Simulation summary

Compound; Space group; System; Method; Result
V2SnC MAX phase; P63/mmc; wavelength: 555, thickness: 200; PBEsol, from the optical spectrum; plasma frequency of the conduction electrons 4.71 eV
Cu2CoSiO5; C2/m, monoclinic; -; r2SCANh; "largest atomic magnetic moment 2.60 Bohr magnetons; magnetisation μ0M 0.00 T; lowest energy among non-FM spin configurations, referenced to FM -5 meV per magnetic atom"